Calculated properties

elementary step CH3NHC* + * → CH2NHC* + H* on Ni(111) by optB88-vdW//rev-vdW-DF2 (remark: not checked against measurements) => energy change of the surface reaction, each species adsorbed on its own 0.71 eV
amorphous InGaZnO4 quenched at 270 K/ps, O atom (bonded to 1 In, 2 Ga and 1 Zn; 2.88 Å from the defect) at interstitial H (charge -1; as a hydroxyl; nearest metals Ga at 2.2 Å, Ga at 2.3 Å, Ga at 2.6 Å, Zn at 2.7 Å and Ga at 2.8 Å) by r2SCAN meta-GGA (remark: not checked against measurements; a learned potential made the glass; metals trap two of the electrons, and in HSE06 such forms are almost never as stable as charge +1; includes a lasting rearrangement of the glass; without the cell's charged background, about 0.2 eV higher per unit of positive charge; with the core hole its sign may differ) => O 1s binding energy shift without final-state effects, relative to the O average in the defect-free film 0.33 eV, defect-induced initial-state shift in the O 1s binding energy of the same atom 0.19 eV
gas-phase dissociative electron attachment e⁻ + PH2(OiPr) → PH(OiPr) + H⁻ by ωB97M-V//ωB97X-D3(BJ) (remark: not checked against measurements) => minimum energy thermochemically required for the reaction at 0 K 2.51 eV
wurtzite beryllia in #186, In-on-Be substitution, charge +1, no free-carrier scattering, 1e20 defects/cm³ by PBEsol (partly with r2SCAN force constants) + T-matrix and Boltzmann transport (remark: the same calculation in r2SCAN missed its lab check on dopants that give free carriers; the defect's scattering is probably a little low; from a small supercell, whose images affect the defect strongly) => mean defect scattering rate of 3 THz phonons 200 ns⁻¹, mean defect scattering rate of 4 THz phonons 330 ns⁻¹, mean defect scattering rate of 6 THz phonons 65 ns⁻¹, mean defect scattering rate of 8 THz phonons 64 ns⁻¹, mean defect scattering rate of 12 THz phonons 98 ns⁻¹, mean defect scattering rate of 16 THz phonons 110 ns⁻¹